First-principles data

Calculations on hafnium phosphide (HfP) (P6₃/mmc) (wavelength: 633, thickness: 10) with r2SCAN, from the optical spectrum yield a plasma energy of the free electrons of 4.41 eV.